First-principles data

amorphous phase of In-Ga-Zn-O with 1:4:1 cation stoichiometry, Ga atom (neighbours O at 1.80, 1.87, 1.88 and 2.01 Å; nearest metal Ga at 3.13 Å; 3.59 Å from the defect) at an O vacancy (charge +1; the missing O was bonded to 3 Ga; nearest metals Ga at 1.8 Å, Ga at 2.0 Å, Ga at 2.2 Å, Zn at 2.9 Å and Ga at 2.9 Å)
functional: HSE06 on r²SCAN geometries
remark: not checked against measurements; a learned potential made the glass; it may ionize in a larger cell; this method's Ga and In couplings were 30 to 70% too small in two measured radicals; the isotropic part lacks core polarization; this form is never the stable one in HSE06
isotropic ⁶⁹Ga hyperfine coupling: 110 MHz
principal ⁶⁹Ga hyperfine value (smallest in size): 107 MHz
principal ⁶⁹Ga hyperfine value (middle in size): 107 MHz
principal ⁶⁹Ga hyperfine value (largest in size): 114 MHz

amorphous Ga-Zn oxide (Ga:Zn = 2:1), Ga atom (neighbours O at 1.82, 1.85, 1.85 and 1.87 Å; nearest metal Ga at 3.03 Å; 2.55 Å from the defect) at interstitial H (charge 0; as H on metal; nearest metals Zn at 1.7 Å, Ga at 1.9 Å, Ga at 2.6 Å, Zn at 2.8 Å and Ga at 3.4 Å)
functional: HSE06 on r²SCAN geometries
remark: a learned potential made the glass; the structure isn't a minimum in HSE06; this method's Ga and In couplings were 30 to 70% too small in two measured radicals; the isotropic part lacks core polarization; this form is never the stable one in HSE06
isotropic ⁶⁹Ga hyperfine coupling: -28.7 MHz
principal ⁶⁹Ga hyperfine value (smallest in size): -28.0 MHz
principal ⁶⁹Ga hyperfine value (middle in size): -28.9 MHz
principal ⁶⁹Ga hyperfine value (largest in size): -29.2 MHz

amorphous gallium zinc oxide with an atomic Ga:Zn ratio of 5:1, Ga atom (neighbours O at 1.87 and 1.87 Å; H at 1.68 Å; nearest metal Ga at 2.93 Å; 1.6 Å from the defect) with the most spin in its sphere at an O vacancy holding one H (charge 0; as H on metal; the missing O was bonded to 3 Ga; nearest metals Ga at 1.6 Å, Ga at 1.8 Å, Ga at 2.3 Å, Ga at 3.4 Å and Ga at 3.5 Å)
functional: r²SCAN
remark: not checked against measurements; a learned potential made the glass; this method's Ga and In couplings were 30 to 70% too small in two measured radicals; the isotropic part lacks core polarization; this form is never the stable one in HSE06
isotropic ⁶⁹Ga hyperfine coupling: 3980 MHz
principal ⁶⁹Ga hyperfine value (smallest in size): 3894 MHz
principal ⁶⁹Ga hyperfine value (middle in size): 3900 MHz
principal ⁶⁹Ga hyperfine value (largest in size): 4147 MHz

amorphous Ga2O3, Ga atom (neighbours O at 1.86, 1.91, 1.91 and 1.92 Å; nearest metal Ga at 2.82 Å; 1.78 Å from the defect) at an O vacancy holding one H (charge 0; as H on metal; the missing O was bonded to 3 Ga; nearest metals Ga at 1.4 Å, Ga at 1.8 Å, Ga at 2.6 Å, Ga at 3.4 Å and Ga at 3.5 Å)
functional: HSE06 on r²SCAN geometries
remark: not checked against measurements; a learned potential made the glass; this method's Ga and In couplings were 30 to 70% too small in two measured radicals; the isotropic part lacks core polarization; this form is never the stable one in HSE06
isotropic ⁶⁹Ga hyperfine coupling: 344 MHz
principal ⁶⁹Ga hyperfine value (smallest in size): 312 MHz
principal ⁶⁹Ga hyperfine value (middle in size): 319 MHz
principal ⁶⁹Ga hyperfine value (largest in size): 402 MHz

InGaZnO4 quenched into the amorphous state at 3 K ps⁻¹, Ga atom (neighbours O at 1.83, 1.87, 1.88 and 1.91 Å; nearest metal Zn at 2.98 Å; 4.57 Å from the defect) at an O vacancy (charge +1; the missing O was bonded to 2 Ga and 2 Zn; nearest metals Ga at 1.8 Å, Zn at 2.0 Å, Zn at 2.3 Å, Ga at 2.4 Å and Ga at 3.6 Å)
functional: HSE06 on r²SCAN geometries
remark: not checked against measurements; a learned potential made the glass; this method's Ga and In couplings were 30 to 70% too small in two measured radicals; the isotropic part lacks core polarization; this form is never the stable one in HSE06
isotropic ⁶⁹Ga hyperfine coupling: 56.7 MHz
principal ⁶⁹Ga hyperfine value (smallest in size): 54.4 MHz
principal ⁶⁹Ga hyperfine value (middle in size): 54.6 MHz
principal ⁶⁹Ga hyperfine value (largest in size): 61.2 MHz

amorphous In-Ga-Zn oxide (In:Ga:Zn = 1:2:1), Ga atom (neighbours O at 1.82, 1.82, 1.87 and 1.88 Å; nearest metal Ga at 3.08 Å; 4.44 Å from the defect) at interstitial H (charge 0; as H on metal; nearest metals Zn at 1.9 Å, Ga at 2.7 Å, Ga at 3.0 Å, Ga at 3.2 Å and Zn at 3.4 Å)
functional: HSE06 on r²SCAN geometries
remark: a learned potential made the glass; the structure isn't a minimum in HSE06; this method's Ga and In couplings were 30 to 70% too small in two measured radicals; the isotropic part lacks core polarization; this form is never the stable one in HSE06
isotropic ⁶⁹Ga hyperfine coupling: 18.5 MHz
principal ⁶⁹Ga hyperfine value (smallest in size): 15.9 MHz
principal ⁶⁹Ga hyperfine value (middle in size): 16.1 MHz
principal ⁶⁹Ga hyperfine value (largest in size): 23.5 MHz

amorphous gallium zinc oxide with an atomic Ga:Zn ratio of 1:1, Ga atom (neighbours O at 1.84, 1.85, 1.87 and 1.87 Å; nearest metal Ga at 2.89 Å; 4.46 Å from the defect) at an O vacancy (charge +1; the missing O was bonded to 3 Ga; nearest metals Ga at 1.9 Å, Ga at 2.3 Å, Zn at 2.8 Å, Ga at 3.0 Å and Zn at 3.4 Å)
functional: LAK on r²SCAN geometries
remark: not checked against measurements; a learned potential made the glass; the isotropic part lacks core polarization; this form is never the stable one in HSE06
isotropic ⁶⁹Ga hyperfine coupling: 63.4 MHz
principal ⁶⁹Ga hyperfine value (smallest in size): 60.9 MHz
principal ⁶⁹Ga hyperfine value (middle in size): 60.9 MHz
principal ⁶⁹Ga hyperfine value (largest in size): 68.4 MHz

amorphous In-Ga-Zn oxide (In:Ga:Zn = 1:3:2), Ga atom (neighbours O at 1.82, 1.83 and 1.90 Å; H at 1.63 Å; nearest metal In at 3.04 Å; 1.63 Å from the defect) at an O vacancy holding one H (charge 0; as H on metal; the missing O was bonded to 2 In and 1 Ga; nearest metals In at 1.7 Å, In at 2.0 Å, Ga at 2.2 Å, Zn at 3.4 Å and Zn at 3.5 Å)
functional: LAK on r²SCAN geometries
remark: not checked against measurements; a learned potential made the glass; the isotropic part lacks core polarization; this form is never the stable one in HSE06
isotropic ⁶⁹Ga hyperfine coupling: 153 MHz
principal ⁶⁹Ga hyperfine value (smallest in size): 138 MHz
principal ⁶⁹Ga hyperfine value (middle in size): 139 MHz
principal ⁶⁹Ga hyperfine value (largest in size): 182 MHz

amorphous phase of In-Ga-Zn-O with 3:1:1 cation stoichiometry, Ga atom (neighbours O at 1.80, 1.85 and 1.85 Å; nearest metal In at 3.02 Å; 1.98 Å from the defect) at an O vacancy (charge +1; the missing O was bonded to 3 In and 1 Ga; nearest metals In at 1.9 Å, Ga at 2.0 Å, In at 2.7 Å, In at 2.7 Å and In at 3.6 Å)
functional: r²SCAN
remark: not checked against measurements; a learned potential made the glass; this method's Ga and In couplings were 30 to 70% too small in two measured radicals; the isotropic part lacks core polarization; this form is never the stable one in HSE06
isotropic ⁶⁹Ga hyperfine coupling: 445 MHz
principal ⁶⁹Ga hyperfine value (smallest in size): 408 MHz
principal ⁶⁹Ga hyperfine value (middle in size): 413 MHz
principal ⁶⁹Ga hyperfine value (largest in size): 514 MHz

amorphous indium gallium oxide with an atomic In:Ga ratio of 1:5, Ga atom (neighbours O at 1.86, 1.92 and 1.94 Å; nearest metal Ga at 3.09 Å; 1.55 Å from the defect) with the most spin in its sphere at an O vacancy (charge +1; the missing O was bonded to 1 In and 2 Ga; nearest metals Ga at 1.5 Å, Ga at 2.5 Å, In at 2.6 Å, In at 3.4 Å and Ga at 3.6 Å)
functional: r²SCAN
remark: not checked against measurements; a learned potential made the glass; this method's Ga and In couplings were 30 to 70% too small in two measured radicals; the isotropic part lacks core polarization; this form is never the stable one in HSE06
isotropic ⁶⁹Ga hyperfine coupling: 3285 MHz
principal ⁶⁹Ga hyperfine value (smallest in size): 3214 MHz
principal ⁶⁹Ga hyperfine value (middle in size): 3214 MHz
principal ⁶⁹Ga hyperfine value (largest in size): 3426 MHz

amorphous indium gallium oxide with an atomic In:Ga ratio of 1:1, Ga atom (neighbours O at 1.82, 1.84, 1.86 and 2.19 Å; nearest metal Ga at 2.90 Å; 2.09 Å from the defect) at an O vacancy (charge +1; the missing O was bonded to 3 Ga; nearest metals Ga at 1.9 Å, Ga at 2.1 Å, Ga at 2.3 Å, Ga at 3.3 Å and In at 3.4 Å)
functional: r²SCAN
remark: not checked against measurements; a learned potential made the glass; the structure isn't a minimum in HSE06; it may ionize in a larger cell; this method's Ga and In couplings were 30 to 70% too small in two measured radicals; the isotropic part lacks core polarization; this form is never the stable one in HSE06
isotropic ⁶⁹Ga hyperfine coupling: 288 MHz
principal ⁶⁹Ga hyperfine value (smallest in size): 273 MHz
principal ⁶⁹Ga hyperfine value (middle in size): 274 MHz
principal ⁶⁹Ga hyperfine value (largest in size): 315 MHz

amorphous In-Ga-Zn oxide (In:Ga:Zn = 2:1:1), Ga atom (neighbours O at 1.84, 1.88, 1.93 and 1.95 Å; nearest metal In at 2.97 Å; 1.8 Å from the defect) at an O vacancy (charge +1; the missing O was bonded to 1 In, 2 Ga and 1 Zn; nearest metals Ga at 1.8 Å, Ga at 1.9 Å, In at 2.2 Å, Zn at 2.2 Å and In at 3.7 Å)
functional: HSE06 on r²SCAN geometries
remark: not checked against measurements; a learned potential made the glass; this method's Ga and In couplings were 30 to 70% too small in two measured radicals; the isotropic part lacks core polarization; this form is never the stable one in HSE06
isotropic ⁶⁹Ga hyperfine coupling: 323 MHz
principal ⁶⁹Ga hyperfine value (smallest in size): 301 MHz
principal ⁶⁹Ga hyperfine value (middle in size): 304 MHz
principal ⁶⁹Ga hyperfine value (largest in size): 366 MHz

amorphous phase of In-Ga-Zn-O with 1:3:6 cation stoichiometry, Ga atom (neighbours O at 1.84, 1.85 and 1.86 Å; nearest metal Zn at 2.62 Å; 3.08 Å from the defect) with the most spin in its sphere at an O vacancy holding one H (charge 0; as H on metal; the missing O was bonded to 2 Ga and 2 Zn; nearest metals Zn at 1.8 Å, Zn at 2.2 Å, Ga at 2.7 Å, Ga at 3.1 Å and Ga at 3.4 Å)
functional: HSE06 on r²SCAN geometries
remark: not checked against measurements; a learned potential made the glass; this method's Ga and In couplings were 30 to 70% too small in two measured radicals; the isotropic part lacks core polarization; this form is never the stable one in HSE06
isotropic ⁶⁹Ga hyperfine coupling: 2291 MHz
principal ⁶⁹Ga hyperfine value (smallest in size): 2218 MHz
principal ⁶⁹Ga hyperfine value (middle in size): 2220 MHz
principal ⁶⁹Ga hyperfine value (largest in size): 2436 MHz

amorphous phase of In-Ga-Zn-O with 2:3:1 cation stoichiometry, Ga atom (neighbours O at 1.84, 1.87, 1.88 and 1.88 Å; nearest metal Ga at 3.23 Å; 4.31 Å from the defect) at an O vacancy holding one H (charge 0; as H on metal; the missing O was bonded to 2 In and 2 Ga; nearest metals In at 1.7 Å, Zn at 1.8 Å, Ga at 2.2 Å, Ga at 3.2 Å and Ga at 3.6 Å)
functional: LAK on r²SCAN geometries
remark: not checked against measurements; a learned potential made the glass; it may ionize in a larger cell; the isotropic part lacks core polarization; this form is never the stable one in HSE06
isotropic ⁶⁹Ga hyperfine coupling: 102 MHz
principal ⁶⁹Ga hyperfine value (smallest in size): 99.0 MHz
principal ⁶⁹Ga hyperfine value (middle in size): 99.0 MHz
principal ⁶⁹Ga hyperfine value (largest in size): 109 MHz

amorphous indium gallium oxide with an atomic In:Ga ratio of 2:1, Ga atom (neighbours O at 1.82, 1.84, 1.85 and 1.88 Å; nearest metal In at 3.05 Å; 4.75 Å from the defect) at an O vacancy (charge +1; the missing O was bonded to 2 In and 2 Ga; nearest metals Ga at 1.8 Å, In at 2.5 Å, Ga at 2.6 Å, In at 2.8 Å and Ga at 3.4 Å)
functional: r²SCAN
remark: not checked against measurements; a learned potential made the glass; it may ionize in a larger cell; this method's Ga and In couplings were 30 to 70% too small in two measured radicals; the isotropic part lacks core polarization; this form is never the stable one in HSE06
isotropic ⁶⁹Ga hyperfine coupling: 117 MHz
principal ⁶⁹Ga hyperfine value (smallest in size): 114 MHz
principal ⁶⁹Ga hyperfine value (middle in size): 114 MHz
principal ⁶⁹Ga hyperfine value (largest in size): 124 MHz

amorphous gallium zinc oxide with an atomic Ga:Zn ratio of 1:5, Ga atom (neighbours O at 1.82, 1.86, 1.86 and 1.91 Å; nearest metal Zn at 2.82 Å; 2.09 Å from the defect) at an O vacancy (charge +1; the missing O was bonded to 2 Ga and 1 Zn; nearest metals Ga at 1.6 Å, Zn at 1.8 Å, Ga at 2.1 Å, Zn at 3.4 Å and Zn at 3.4 Å)
functional: HSE06 on r²SCAN geometries
remark: not checked against measurements; a learned potential made the glass; this method's Ga and In couplings were 30 to 70% too small in two measured radicals; the isotropic part lacks core polarization; this form is never the stable one in HSE06
isotropic ⁶⁹Ga hyperfine coupling: -29.7 MHz
principal ⁶⁹Ga hyperfine value (smallest in size): -29.3 MHz
principal ⁶⁹Ga hyperfine value (middle in size): -29.7 MHz
principal ⁶⁹Ga hyperfine value (largest in size): -30.1 MHz

amorphous phase of In-Ga-Zn-O with 1:1:4 cation stoichiometry, Ga atom (neighbours O at 1.82, 1.89, 1.89, 2.04 and 2.09 Å; nearest metal Zn at 2.84 Å; 2.35 Å from the defect) at interstitial H (charge 0; as H on metal; nearest metals Zn at 1.8 Å, Zn at 2.1 Å, Ga at 2.4 Å, Zn at 2.4 Å and Zn at 2.9 Å)
functional: HSE06 on r²SCAN geometries
remark: a learned potential made the glass; this method's Ga and In couplings were 30 to 70% too small in two measured radicals; the isotropic part lacks core polarization; this form is never the stable one in HSE06
isotropic ⁶⁹Ga hyperfine coupling: -55.1 MHz
principal ⁶⁹Ga hyperfine value (smallest in size): -53.9 MHz
principal ⁶⁹Ga hyperfine value (middle in size): -54.6 MHz
principal ⁶⁹Ga hyperfine value (largest in size): -56.8 MHz

amorphous Ga-Zn oxide (Ga:Zn = 1:2), Ga atom (neighbours O at 1.83, 1.90 and 1.93 Å; nearest metal Ga at 2.73 Å; 1.97 Å from the defect) with the most spin in its sphere at an O vacancy (charge +1; the missing O was bonded to 1 Ga and 3 Zn; nearest metals Ga at 2.0 Å, Zn at 2.2 Å, Zn at 2.3 Å, Zn at 2.7 Å and Zn at 3.3 Å)
functional: LAK on r²SCAN geometries
remark: not checked against measurements; a learned potential made the glass; the isotropic part lacks core polarization; this form is never the stable one in HSE06
isotropic ⁶⁹Ga hyperfine coupling: 2361 MHz
principal ⁶⁹Ga hyperfine value (smallest in size): 2293 MHz
principal ⁶⁹Ga hyperfine value (middle in size): 2294 MHz
principal ⁶⁹Ga hyperfine value (largest in size): 2497 MHz

amorphous In-Ga-Zn oxide (In:Ga:Zn = 3:1:2), Ga atom (neighbours O at 1.84, 1.85, 1.86 and 2.03 Å; nearest metal Ga at 2.82 Å; 1.96 Å from the defect) at an O vacancy holding one H (charge 0; as H on metal; the missing O was bonded to 2 In, 1 Ga and 1 Zn; nearest metals Zn at 1.9 Å, Ga at 2.0 Å, In at 2.1 Å, In at 2.2 Å and Ga at 3.7 Å)
functional: r²SCAN
remark: not checked against measurements; a learned potential made the glass; it may ionize in a larger cell; this method's Ga and In couplings were 30 to 70% too small in two measured radicals; the isotropic part lacks core polarization; this form is never the stable one in HSE06
isotropic ⁶⁹Ga hyperfine coupling: 122 MHz
principal ⁶⁹Ga hyperfine value (smallest in size): 112 MHz
principal ⁶⁹Ga hyperfine value (middle in size): 114 MHz
principal ⁶⁹Ga hyperfine value (largest in size): 141 MHz

amorphous In-Ga oxide (In:Ga = 1:2), Ga atom (neighbours O at 1.87, 1.90, 1.93, 1.98 and 2.02 Å; nearest metal Ga at 2.86 Å; 4.14 Å from the defect) at an O vacancy (charge +1; the missing O was bonded to 2 Ga; nearest metals Ga at 1.7 Å, Ga at 1.9 Å, Ga at 2.6 Å, In at 3.3 Å and In at 3.6 Å)
functional: HSE06 on r²SCAN geometries
remark: not checked against measurements; a learned potential made the glass; this method's Ga and In couplings were 30 to 70% too small in two measured radicals; the isotropic part lacks core polarization; this form is never the stable one in HSE06
isotropic ⁶⁹Ga hyperfine coupling: 35.0 MHz
principal ⁶⁹Ga hyperfine value (smallest in size): 32.6 MHz
principal ⁶⁹Ga hyperfine value (middle in size): 32.8 MHz
principal ⁶⁹Ga hyperfine value (largest in size): 39.6 MHz